Simulation summary

1. zinc-blende GaAs (F-43m), N on As's site next to a vacancy of Ga, charge -3, atom: As with 3 Ga at 2.41 to 2.42 Å, 2.2 Å from the defect: r²SCAN As Bader charge q (ground state) -0.52 e, Δq_Bader(As) relative to the pristine bulk 0.15 e